Q: What does ωB97M-V//ωB97X-D3(BJ) give for the F⁻ + NbOF2 dissociation channel of isolated NbOF3⁻ (remark: not checked against measurements)?
A: The dissociation energy at 0 K is 4.02 eV.